{"compound": "CH3N on Al-terminated Ni2Al3(10-11)", "method": "rev-vdW-DF2", "d_min(N–Al), adsorbate N to surface Al [Å]": 1.95, "C–H bond distance in the adsorbate [Å]": 1.10, "C–N bond distance in the adsorbate [Å]": 1.49}